LAK on r2SCAN geometries gives an O atom (bonded to 3 In and 1 Zn; 3.88 Å from the defect) at interstitial H (charge +1; as a hydroxyl; nearest metals Ga at 2.4 Å, In at 2.6 Å, Zn at 3.2 Å, Zn at 3.4 Å and Ga at 3.8 Å) in amorphous InGaZnO4 of low density (5.24 g/cm³) (remark: such values missed their lab check; a learned potential made the glass; the structure isn't a minimum in HSE06) a quadrupole coupling C_Q of ¹⁷O of 3.36 MHz.